{"compound": "Hf₄RuAlC₂", "space_group": "P6̄m2", "method": "MS1", "density of states within about 0.2 eV of the Fermi energy [states/eV per atom]": 0.517}